Calculated properties

NV⁻ in diamond (ε = (+1, −1, 0)%, [¹³C] = 0.5%) by PBE (216 sites) and PyCCE → isotropic part of the ¹³C hyperfine tensor at C1 114 MHz, number of nuclear quantum memories per colour centre 0.176, free-induction decay time T_2* 3.93 µs, transverse relaxation time T_2 1.92 ms